DFT results

crystal  symmetry  case  method  remark  defect formation enthalpy ΔHf [eV]
rhombohedral Li₂AgInCl₆  R3  neutral native indium interstitial, 30-atom supercell, elemental reference states  rev-vdW-DF2  doubtful: it includes the strain energy of another functional's geometry  1.19